DFT results

Within HISS, Ba₂H₃I (P-3m1) is found to have a calculated Eg (direct) of 3.990 eV. rock-salt strontium oxide (Fm-3m) (under 4 GPa pressure) was studied in GW (G₀W₀@LDA), where its calculated Eg (direct) equals 5.428 eV. When SrO (NaCl type, Fm-3m) at ambient pressure is measured, the smallest direct gap is 5.79 eV (single crystal, 2 K, direct gap at X point). Within mBEEF, HfW2O8 (P-3m1) (-0.8% biaxial strain in the (0001) plane) is found to have a calculated Eg (direct) of 4.134 eV. Within ωB97X, BeHgZnS₃ (Imm2) (+0.75% isotropic strain within the (100) plane) is found to have a calculated Eg (direct) of 7.091 eV.